Within HSE, Ti3VC2N2 (Cm) is found to have a near-Fermi-level density of states (DOS, window half-width ≈ 0.4 eV) of 0.325 states/eV per atom.

Within GGA-PBEsol, Ti6V2FePt3N3 (C2/m) (remark: doubtful: it relaxed to a cell whose proportions differ from the given one's by over 8%) is found to have a near-Fermi-level density of states (DOS, window half-width ≈ 0.4 eV) of 0.858 states/eV per atom, a DOS spin polarization near E_F of 5.40 %, a maximum atom-resolved spin moment of 0.558 μB and an enthalpy of mixing ΔH_mix from the P4/mmm end members Ti2VPtN and Ti2FePtN of 0.941 meV atom⁻¹.

Within r2SCAN+SOC, BaGa4 (I4/mmm) (remark: doubtful) is found to have a near-Fermi-level density of states (DOS, window half-width ≈ 0.4 eV) of 0.242 states/eV per atom.

Within GGA-PBEsol, a neutral nickel monovacancy (VNi) (next to 1 Pt and 7 Si) in PtNi3Si5 (P3m1) (36-atom cell) is found to have a near-Fermi-level density of states (DOS, window half-width ≈ 0.4 eV) of 0.314 states/eV per atom.

Within r²SCAN, Ni3Bi2Se2 (I2_13) is found to have a near-Fermi-level density of states (DOS, window half-width ≈ 0.4 eV) of 0.321 states/eV per atom.

Within rVV10, Ni6In2N (P4/mmm) is found to have a near-Fermi-level density of states (DOS, window half-width ≈ 0.4 eV) of 0.759 states/eV per atom.

Within GGA-PBEsol, a neutral In vacancy (11-fold site) in Co2In3 (P-3m1) (30-atom cell) is found to have a near-Fermi-level density of states (DOS, window half-width ≈ 0.4 eV) of 1.111 states/eV per atom, a DOS spin polarization near E_F of -30.78 % and a maximum atom-resolved spin moment of 0.955 μB.

Within r²SCAN, a titanium substitutional on scandium (TiSc) (site 2 of 2) in Sc6AsS5 (C2/m) (16.7% Ti) is found to have a near-Fermi-level density of states (DOS, window half-width ≈ 0.4 eV) of 0.447 states/eV per atom.

Within GGA-PBEsol, a neutral sulfur monovacancy (VS) (next to 3 Cr and 1 Ni) in Cr4NiGaS8 (I-4m2) (28-atom cell) is found to have a near-Fermi-level density of states (DOS, window half-width ≈ 0.4 eV) of 0.372 states/eV per atom, a DOS spin polarization near E_F of 38.32 %, a net spin magnetization integrated over the cell of 23.29 μB and a maximum atom-resolved spin moment of 2.852 μB.

Within HSE, a neutral arsenic monovacancy (VAs) in Ba5As2 (P-1) (28-atom cell) is found to have a near-Fermi-level density of states (DOS, window half-width ≈ 0.4 eV) of 0.797 states/eV per atom.

Within GGA-PBEsol, a chromium substitutional on tin (CrSn) in IrSn2 (Fm-3m) (1 in 16) is found to have a near-Fermi-level density of states (DOS, window half-width ≈ 0.4 eV) of 0.457 states/eV per atom, a DOS spin polarization near E_F of 5.71 %, a net spin magnetization integrated over the cell of 2.025 μB and a maximum atom-resolved spin moment of 2.639 μB.

A zirconium substitutional on platinum (ZrPt) in orthorhombic PtSi (Pnma) (12.5% Zr) was studied in GGA-PBEsol, where its near-Fermi-level density of states (DOS, window half-width ≈ 0.4 eV) equals 0.377 states/eV per atom.

A copper substitutional on magnesium (CuMg) in MgTi2O4 (I4_1/amd) (1 in 4) was studied in r2SCAN+rVV10 (remark: doubtful: the cells may differ in a second way, such as a distortion that only some of them made, so their differences needn't come from the stated change), where its near-Fermi-level density of states (DOS, window half-width ≈ 0.4 eV) equals 0.413 states/eV per atom.

Within r2SCAN+SOC, a neutral gallium monovacancy (VGa) (site 2 of 4) in Ga4N3As (Pmn2_1) (32-atom cell) is found to have a near-Fermi-level density of states (DOS, window half-width ≈ 0.4 eV) of 0.233 states/eV per atom.

Within GGA-PBEsol, C15 ScCo2 is found to have a near-Fermi-level density of states (DOS, window half-width ≈ 0.4 eV) of 1.220 states/eV per atom, a DOS spin polarization near E_F of -33.63 % and a maximum atom-resolved spin moment of 0.831 μB.

Within r²SCAN, a neutral Mn vacancy in MgMnSn4 (Fmmm) (24-atom cell) is found to have a near-Fermi-level density of states (DOS, window half-width ≈ 0.4 eV) of 0.483 states/eV per atom, a DOS spin polarization near E_F of -3.03 %, a net spin magnetization integrated over the cell of 3.129 μB and a maximum atom-resolved spin moment of 3.725 μB.

Ti5Ni4Pd2Al (Imm2) was studied in OFR2, where its near-Fermi-level density of states (DOS, window half-width ≈ 0.4 eV) equals 0.908 states/eV per atom, its DOS spin polarization near E_F equals 9.29 % and its maximum atom-resolved spin moment equals 0.704 μB.

Ta3In (P4/mmm) was studied in SCAN+rVV10, where its near-Fermi-level density of states (DOS, window half-width ≈ 0.4 eV) equals 0.561 states/eV per atom.

Within GGA-PBEsol, a neutral lanthanum monovacancy (VLa) (next to 2 In and 10 La) in La7In (Fm-3m) (32-atom cell) is found to have a near-Fermi-level density of states (DOS, window half-width ≈ 0.4 eV) of 1.403 states/eV per atom.

Within GGA-PBEsol, Mg8MnNi15 (R-3m) is found to have a near-Fermi-level density of states (DOS, window half-width ≈ 0.4 eV) of 0.868 states/eV per atom and a maximum atom-resolved spin moment of 2.720 μB.

A copper substitutional on platinum (CuPt) in Mg4Pt2PdAu (R-3m) (1 in 8) was studied in r²SCAN, where its near-Fermi-level density of states (DOS, window half-width ≈ 0.4 eV) equals 0.314 states/eV per atom.

Within r²SCAN, CoPd4 (C2/m) (remark: doubtful: the cells may be in different spin or electronic states, so their differences needn't come from the stated change) is found to have a near-Fermi-level density of states (DOS, window half-width ≈ 0.4 eV) of 1.106 states/eV per atom.

A hafnium substitutional on zirconium (HfZr) in ZrGe (Pnma) (1 in 16) was studied in GGA-PBEsol (remark: doubtful: the average over energy may be far from the value at the Fermi level itself, and can even change the other way), where its near-Fermi-level density of states (DOS, window half-width ≈ 0.4 eV) equals 0.305 states/eV per atom.

Within vdW-DF3-opt1, a neutral silicon antisite on the tin site (SiSn) in SnGeSi4 (P-3m1) (36-atom cell) is found to have a near-Fermi-level density of states (DOS, window half-width ≈ 0.4 eV) of 0.098 states/eV per atom.

Zr8NO2 (P-3m1) was studied in GGA-PBEsol, where its near-Fermi-level density of states (DOS, window half-width ≈ 0.4 eV) equals 0.757 states/eV per atom, its G_H equals 33.58 GPa, its E_Hill equals 92.89 GPa, its c11 equals 203.5 GPa, its c12 equals 163.1 GPa and its c13 equals 87.64 GPa.

A neutral Zr-on-Hf antisite in Y2HfZrN4 (P2/m) (32-atom cell) was studied in r2SCAN+SOC, where its near-Fermi-level density of states (DOS, window half-width ≈ 0.4 eV) equals 0.222 states/eV per atom.

Within GGA-PBEsol, Y4RhNi3 (Pmm2) is found to have a near-Fermi-level density of states (DOS, window half-width ≈ 0.4 eV) of 0.713 states/eV per atom.

Within GGA-PBEsol, La3Ga3Ge (Imm2) is found to have a near-Fermi-level density of states (DOS, window half-width ≈ 0.4 eV) of 0.755 states/eV per atom.

A bromine substitutional on sulfur (BrS) (site 2 of 4) in Y5S7 (C2/m) (1 in 21) was studied in GGA-PBEsol, where its near-Fermi-level density of states (DOS, window half-width ≈ 0.4 eV) equals 0.239 states/eV per atom.

A neutral Ru vacancy in Nb3Ru (P4/mmm) (32-atom cell) was studied in MS-PBEl, where its near-Fermi-level density of states (DOS, window half-width ≈ 0.4 eV) equals 0.690 states/eV per atom.

A neutral Al-on-Cu antisite in θ-Al2Cu (I4/mcm) (24-atom cell) was studied in GGA-PBEsol, where its near-Fermi-level density of states (DOS, window half-width ≈ 0.4 eV) equals 0.312 states/eV per atom.

Within r²SCAN, Sn3C5 (P-43m) is found to have a near-Fermi-level density of states (DOS, window half-width ≈ 0.4 eV) of 0.202 states/eV per atom.